Computed values

We ran PBEsol on Cu₃Zn [P6₃/mmc] and found that its density of states within about 0.2 eV of the Fermi level is 0.265 states/eV per atom.
When Pt4Sn [I4/m] is calculated with vdW-DF2, the density of states within about 0.2 eV of the Fermi level is 0.727 states/eV per atom.
We ran HSE03 on the (10-11) surface of Ta5Nb2Co6 [R-3m] (8.4 Å film) and found that its density of states within about 0.2 eV of the Fermi level is 0.905 states/eV per atom.
We ran PBEsol on the (100) surface of NiAu₂In [I4/mmm] (film thickness 6.1 Å) and found that its density of states within about 0.2 eV of the Fermi level is 0.603 states/eV per atom.
We ran r²SCAN+SOC on the (110) surface of PtAuAgZn [P4mm] (film thickness 4.1 Å) (remark: doubtful) and found that its density of states within about 0.2 eV of the Fermi level is 0.526 states/eV per atom.
When the (010) surface of Hf₂NiGe₂ [C2/m] (film thickness 7.8 Å) is calculated with PBEsol, the density of states within about 0.2 eV of the Fermi level is 0.780 states/eV per atom.
When La2IrRhB2N2 [P-4m2] is calculated with PBEsol, the density of states within about 0.2 eV of the Fermi level is 0.234 states/eV per atom, the shear modulus (Hill average) is 77.66 GPa, the Young's modulus (Hill average) is 205.0 GPa, the elastic constant C11 is 259.8 GPa, the elastic constant C12 is 154.3 GPa and the elastic constant C13 is 139.6 GPa.
We ran PBEsol on the (001) surface of dihafnium nitride [Pnnm] (film thickness 4.8 Å) and found that its density of states within about 0.2 eV of the Fermi level is 0.848 states/eV per atom.
When the (0001) surface of VSn₂ [P6₄22] (film thickness 12.1 Å) is calculated with r2SCAN (remark: doubtful), the density of states within about 0.2 eV of the Fermi level is 0.542 states/eV per atom, the spin polarisation near the Fermi level is -13.69 % and the largest spin moment on one atom is 2.722 μB.
We ran PBEsol on the (110) surface of AuCuSn₃ [P1̄] (film thickness 7.6 Å) and found that its density of states within about 0.2 eV of the Fermi level is 0.368 states/eV per atom.
When ZrAuGe₂ [P4/nmm] is calculated with HSE06, the density of states within about 0.2 eV of the Fermi level is 0.334 states/eV per atom.
We ran HISS on Pd₂AuBi₄ [R3̄m] and found that its density of states within about 0.2 eV of the Fermi level is 0.321 states/eV per atom.
We ran HSE06 on the (112̄0) surface of ordered V₂In₀.₅Al₀.₅C [P6̄m2] (film thickness 5.9 Å) and found that its density of states within about 0.2 eV of the Fermi level is 0.312 states/eV per atom.
We ran HSE06 on a (11-20) film of W2Al (about 13 Å thick ({110} on the underlying cubic axes)) and found that its density of states within about 0.2 eV of the Fermi level is 0.472 states/eV per atom.
We ran PBEsol on the (100) surface of CaRuSn [P4/nmm] (11.3 Å film) and found that its density of states within about 0.2 eV of the Fermi level is 0.663 states/eV per atom.
When the (100) surface of BaNi₂SnSb [P4/nmm] (film thickness 6.8 Å) is calculated with r²SCAN+rVV10, the density of states within about 0.2 eV of the Fermi level is 0.809 states/eV per atom.
We ran GAM on WPd3Cu2 [P4/mmm] and found that its density of states within about 0.2 eV of the Fermi level is 0.569 states/eV per atom.
We ran r2SCAN on Cu5In [P-62m] and found that its density of states within about 0.2 eV of the Fermi level is 0.286 states/eV per atom.
We ran HSE06 on the (100) surface of Sr₄Au₂N [I4/mmm] (film thickness 5.1 Å) and found that its density of states within about 0.2 eV of the Fermi level is 0.706 states/eV per atom.
We ran HISS on a (100) film of CaPd4In2 (about 8 Å thick (on the ordered crystal's own axes)) (remark: doubtful) and found that its density of states within about 0.2 eV of the Fermi level is 0.339 states/eV per atom.
We ran HISS on ScCuIn [P6₃/mmc] and found that its density of states within about 0.2 eV of the Fermi level is 0.453 states/eV per atom.
When the (10-10) surface of Nb2CuAl3 [P63/mmc] (4.4 Å film) is calculated with PBEsol, the density of states within about 0.2 eV of the Fermi level is 0.957 states/eV per atom.
When Li₃NdBi₂ [P3̄m1] is calculated with WC, the density of states within about 0.2 eV of the Fermi level is 2.886 states/eV per atom, the spin polarisation near the Fermi level is 95.68 % and the largest spin moment on one atom is 3.306 μB.
We ran HSE06 on a (110) film of ZrPd2In (about 7 Å thick, with Pb for the outermost In) (remark: doubtful) and found that its density of states within about 0.2 eV of the Fermi level is 0.312 states/eV per atom.
When a (101) thin film of MoCr₈ (approximately 8 Å thick, {310} in cubic notation, with tungsten replacing the outermost chromium) is calculated with HLE17, the density of states within about 0.2 eV of the Fermi level is 1.107 states/eV per atom.
We ran r2SCAN on the (010) surface of La₃NTeSe [P2₁/m] (film thickness 4.2 Å) and found that its density of states within about 0.2 eV of the Fermi level is 0.803 states/eV per atom.
We ran BEEF-vdW on the (001) surface of CoPd₂Ni₅ [Immm] (film thickness 7.5 Å) and found that its density of states within about 0.2 eV of the Fermi level is 1.499 states/eV per atom, its spin polarisation near the Fermi level is -74.85 % and its largest spin moment on one atom is 1.679 μB.
When SrAg2InGa [Imm2] is calculated with HSE06, the density of states within about 0.2 eV of the Fermi level is 0.369 states/eV per atom.
When MoRu₃Si₂ [P4/mmm] is calculated with PBEsol, the density of states within about 0.2 eV of the Fermi level is 0.418 states/eV per atom.
When Sc3Zr2Co2 [C2/m] is calculated with r2SCAN, the density of states within about 0.2 eV of the Fermi level is 0.964 states/eV per atom.
We ran LDA on BaHfAs₂ [R3̄m] and found that its density of states within about 0.2 eV of the Fermi level is 0.187 states/eV per atom and its mean Fermi velocity is 5.650 10⁵ m/s.
When the (110) surface of PdAu₂Sn₂Sb₂ [C2/m] (film thickness 3.9 Å) is calculated with AM05, the density of states within about 0.2 eV of the Fermi level is 0.260 states/eV per atom.